IrNb2Si4Zr (#6)
functional: GGA-PBEsol
mean atomic volume: 15.2 Å3/atom

CdIn2S4 (#227)
functional: GGA-PBEsol
lattice parameter a: 10.86 angstrom
mass density: 4.883 g/cm³
mean nearest-neighbor separation: 2.552 angstrom
observed: a = 10.797 Å (spinel), density 4.934 g/cm³ (spinel, calculated from X-ray cell)